Pt2Co2SiGe (P4mm), point defect Al_Si, 1 out of 4 by DFT (PBEsol) -> ΔE_sub 0.67 eV